Simulation summary

- manganese chloride (MnCl2) (C2/m): PET-OMat-S (machine-learned potential) (remark: doubtful: it includes the strain energy of another functional's geometry) heat of formation -1.27 eV atom⁻¹ [measured: MnCl2 (R-3m): formation enthalpy = -482.3 kJ/mol (298 K)]
- Ti-Cu compound TiCu (R-3m): DFT (PBEsol) DOS within ~0.2 eV of EF 1.116 states/eV per atom, Fermi velocity averaged over the Fermi surface 3.477 10⁵ m/s
- Ba2ZrTiO6 (P4mm), +1% biaxial strain in the (001) plane: rigid-ion Morse (force field) (remark: doubtful) energy relative to the unstrained structure 2.782 meV per atom, average in-plane stress (tensile positive) 3.164 GPa
- indium aluminum arsenide (InAl2As3) (Cmc21): PET-OMat-S (machine-learned potential) shear modulus (VRH average) 33.37 GPa, Hill Young's modulus EH 84.49 GPa, polycrystalline Poisson's ratio ν (Hill average) 0.266, theoretical Vickers hardness (Hv, empirical model) 5.039 GPa, polycrystalline longitudinal elastic wave velocity vl 4.932 km s⁻¹, transverse wave speed cT in a polycrystalline solid 2.785 km s⁻¹